Simulation summary

Formula & Space group & System & Method & Remark & Result \\
\hline
Al1 C5 Fe2 Ti5 & P4/mmm & - & r2SCAN meta-GGA & - & shear modulus μ 145 GPa; elastic modulus 354 GPa \\
Bi2 Cu4 O1 & P-1 & - & r²SCAN+rVV10 & - & density 9.29 g/cm3; energy relative to competing phases 69 meV per atom; E_coh 3.75 eV atom⁻¹; density of states at the Fermi level 0.21 per eV per atom \\
Al8 Mn1 Sc1 & Amm2 & - & r2SCAN meta-GGA & - & formation enthalpy -0.22 eV atom⁻¹ \\
Cr1 Lu2 Ni1 O6 & P21/c & - & r²SCAN+U & - & density 8.73 g/cm3; energy relative to competing phases 11 meV per atom \\
N3 Ta1 Ti1 & R3c & (10-14) face & r2SCAN meta-GGA & - & surface energy 1.68 J m-2 \\
Be2 Cu2 O5 & Pm & - & r2SCAN meta-GGA & - & average volume per atom 9.3 Å^3/atom \\
Li1 Mn1 Sb1 & P4/nmm & - & r²SCANh & - & magnetic moment per atom 0.00 Bohr magnetons per atom \\
As5 Co2 Fe4 Li4 Mg1 Si1 & Cmm2 & - & r2SCAN meta-GGA & - & density 4.84 g/cm3; E_coh 3.59 eV atom⁻¹; density of states at the Fermi level 0.288 per eV per atom \\
Ni1 Se4 & P21 & - & r²SCAN+rVV10 & - & density 5.42 g/cm3; E_coh 3.32 eV atom⁻¹; density of states at the Fermi level 0.067 per eV per atom \\
La3NbS5 & C2/m & - & r²SCAN+rVV10 & the magnetic order is undecided & largest local moment 0.35 μ_B; net magnetization 0.01 T; abs(P(EF)) 12 %; energy gain of the FM state over the most stable alternative spin configuration -1 meV per magnetic atom \\
cubic Y2O3 & Ia-3 & - & diffusion Monte Carlo on cohesion (with LDA's fixed nodes, against r²SCAN) & - & ΔE_coh (DMC − DFT) 0.08 eV atom⁻¹ \\
Cu3 Li1 O4 & C2/m & - & r²SCAN+U & - & formation enthalpy -0.98 eV atom⁻¹ \\
Na5LiB6O12 & C2 & (10-3) surface & r2SCAN meta-GGA & - & surface energy 0.36 J m-2 \\
Bi1 F7 Ru1 & P21 & - & r²SCAN+rVV10 & - & average volume per atom 14.5 Å^3/atom \\
Al5 N6 & Imm2 & - & r2SCAN meta-GGA & - & bulk elastic modulus 98 GPa \\
Ag1 Bi1 O4 Ru1 & P-1 & - & r²SCAN+rVV10 & - & formation enthalpy -1.03 eV atom⁻¹ \\
Cu1 O6 Sc2 Te1 & Pc & - & r²SCAN+rVV10 & - & theoretical band gap 0.70 eV \\
Sr4O3 & P4/nmm & - & r2SCAN meta-GGA & - & theoretical band gap 0.00 eV \\
Fe1 H2 O4 V1 & Pm & - & r²SCAN+U & - & bulk elastic modulus 149 GPa \\
In7 Mg1 Na2 & P-4m2 & (112) face & r2SCAN meta-GGA & - & surface energy 0.51 J m-2 \\
Ge1 Mg3 O5 & R-3m & - & r2SCAN meta-GGA & - & average volume per atom 10.1 Å^3/atom \\
Be4 Fe1 Nb1 & F-43m & (110) face & r2SCAN meta-GGA & - & surface energy 2.59 J m-2 \\
MgSe & F-43m & - & r²SCAN+rVV10 & - & average volume per atom 34.1 Å^3/atom \\
Al3 B2 & P3 & - & r2SCAN meta-GGA & - & density 2.79 g/cm3; energy relative to competing phases 46 meV per atom; E_coh 4.62 eV atom⁻¹; density of states at the Fermi level 0.26 per eV per atom \\
O6 Pt1 Sc2 Zr1 & Cmmm & - & r2SCAN meta-GGA & - & bulk elastic modulus 203 GPa \\
Cu1 O8 Rh1 S2 & C2/m & (001) face & r2SCAN meta-GGA & - & surface energy 0.50 J m-2 \\
Al1 Fe3 Ga1 & R-3m & - & r2SCAN meta-GGA & - & largest local moment 2.38 μ_B; net magnetization 1.10 T; abs(P(EF)) 22 %; energy gain of the FM state over the most stable alternative spin configuration 8 meV per magnetic atom \\
As6 Ca2 Fe6 Sr1 & C2/m & - & r2SCAN meta-GGA & - & bulk elastic modulus 62 GPa \\
Co1 O6 Pd2 Zr1 & Imma & - & r²SCAN+U & - & density 6.70 g/cm3; energy relative to competing phases 84 meV per atom \\
Fe4 Nb1 Zr1 & F-43m & double counting: fixed, bands: r2scan, kelvin: 600 & r²SCAN+DMFT at 600 K with a fixed double counting & - & magnetic-ion character at the poorer band edge in DMFT, set to 0 if gapless or if a wide band determines the gap 0.00 % \\
ZrCo2Ag & P3 & - & r2SCAN meta-GGA & - & average volume per atom 14.9 Å^3/atom \\
S5 Si1 Ti2 & P-1 & - & r²SCAN+rVV10 & - & average volume per atom 18.7 Å^3/atom \\